{"compound": "Ni10PbSiAs2", "space_group": "I4/mmm", "method": "PBEsol", "energy of formation [eV per atom]": -0.21}
{"compound": "Ca3Ni4In4", "space_group": "I-43m", "system": "(001) surface, 7.7 Å film", "method": "HSE06", "remark": "doubtful: it includes the strain energy of another functional's geometry", "surface energy [J/m²]": 1.11}
{"compound": "Sr2Pd4PAs3", "space_group": "P-4m2", "method": "MS-B86bl", "density of states within about 0.4 eV of the Fermi level [states/eV per atom]": 0.493}
{"compound": "clinopyroxene manganese metagermanate(001)", "system": "5.2-Å-thick slab", "method": "HSE06", "remark": "not the ground state", "surface energy [J/m²]": 0.85}
{"compound": "Sc2Te3", "space_group": "P-1", "system": "neutral Sc vacancy (site 1 of 2), 30-atom cell", "method": "r2SCAN", "mean outward shift of the defect site's first shell of neighbours [Å]": -0.163, "largest shift of a host atom [Å]": 0.809}
{"compound": "TiNi3Ge2", "space_group": "P63/mmc", "system": "Sn substituting for Ge, 1 in 12", "method": "PET-OMat-S (machine-learned potential)", "substitution energy [eV]": 0.68}
{"compound": "strontium hafnium oxide (SrHfO3)", "space_group": "Cmcm", "system": "K_Sr (8-fold site), 1 out of 8", "method": "r2SCAN", "lattice constant a [Å]": 8.155, "lattice constant b [Å]": 8.242, "lattice constant c [Å]": 8.189, "mean distance from the doped site to its 8 nearest neighbours [Å]": 2.867, "change in volume per atom [%]": 0.582}
{"compound": "Fe2Pd6Ag", "system": "thin film exposing the (001) face, ~8 Å thick, indexed on the ordered crystal's axes", "method": "HSE12s", "density of states within about 0.2 eV of the Fermi level [states/eV per atom]": 0.268, "spin polarisation near the Fermi level [%]": -18.75, "largest spin moment on one atom [μB]": 3.672}
{"compound": "Bi2S3O12", "space_group": "C2/c", "system": "Br_O (site 1 of 6), 1 out of 24", "method": "PBEsol", "calculated widest gap near the Fermi level [eV]": 1.767, "calculated gap between filled and empty levels [eV]": 0.632}
{"compound": "Cs2LiIrBr6", "space_group": "P-3m1", "system": "Te_Br, 1 out of 18", "method": "r2SCAN", "net spin moment of the cell [μB]": 1, "largest spin moment on one atom [μB]": 0.376}
{"compound": "Nb4V2Mo3", "space_group": "P-3m1", "system": "(10-10) surface, 3.9 Å film", "method": "PBEsol", "density of states within about 0.2 eV of the Fermi level [states/eV per atom]": 1.540}
{"compound": "Sc4C2Bi", "space_group": "R-3m", "system": "Cd substituting for Bi, 1 in 4", "method": "HSE06", "density of states within about 0.4 eV of the Fermi level [states/eV per atom]": 0.434}
{"compound": "RbKCl2F12", "space_group": "R-3", "method": "PET-MAD-S 1.6 (machine-learned potential)", "volume [Å³ per atom]": 14.5}
{"compound": "KNaGe2As2", "system": "thin film exposing the (11-20) face, ~8 Å thick, outermost Na replaced by Li", "method": "HSE12s", "remark": "doubtful: the cells may differ in a second way, such as a distortion that only some of them made, so their differences needn't come from the stated change", "calculated smallest direct gap [eV]": 1.381}
{"compound": "Ti2NbAl5", "space_group": "I4/mmm", "system": "Zn_Al (next to 8 Al and 4 Nb), 1 out of 25", "method": "PBEsol", "substitution energy [eV]": 0.09}
{"compound": "TaAu4", "space_group": "C2/m", "system": "neutral Au_Ta, 30-atom simulation cell, Au-rich chemical potentials", "method": "PET-OMAD-S (machine-learned potential)", "defect formation energy [eV]": -0.29}
{"compound": "BeZnTe2(010)", "space_group": "Pmc21", "system": "7.1-Å-thick slab", "method": "r2SCAN", "ionization potential [eV]": 5.45}
{"compound": "Li2US3", "space_group": "C2/m", "system": "neutral V_Li (site 2 of 3), 36 atoms per supercell, pure elements as reference", "method": "r2SCAN", "remark": "doubtful: it includes the strain energy of another functional's geometry", "defect formation energy [eV]": 2.39}
{"compound": "AgCu2Zn3(110)", "space_group": "P4/mmm", "system": "8.0-Å-thick slab", "method": "N12", "remark": "doubtful: it includes the strain energy of another functional's geometry", "surface energy [J/m²]": 1.27}
{"compound": "Eu2PBr(11-20)", "space_group": "R-3m", "system": "8.4-Å-thick slab", "method": "PBEsol", "work function [eV]": 2.64}
{"compound": "Sn3Pt2S10", "space_group": "C2/m", "system": "2D form, 1L nanosheet", "method": "rVV10", "electron affinity [eV]": 5.00}
{"compound": "TaMoN2", "space_group": "P-3m1", "method": "r2SCAN", "lattice constant a [Å]": 2.885, "lattice constant c [Å]": 5.775, "density [g/cm³]": 12.16, "mean distance to the nearest neighbour [Å]": 2.203, "shortest distance between two atoms [Å]": 2.202}
{"compound": "In4Ga2PAs5", "space_group": "Pmm2", "system": "Sb_As (site 3 of 5), 1 out of 10", "method": "PET-MAD-S 1.6+D3(BJ) (machine-learned potential)", "substitution energy [eV]": 0.59}
{"compound": "ditantalum carbide (Ta2C)", "space_group": "P-31m", "system": "(10-10) face, 7.8-Å-thick slab", "method": "PBEsol", "density of states within about 0.2 eV of the Fermi level [states/eV per atom]": 0.589}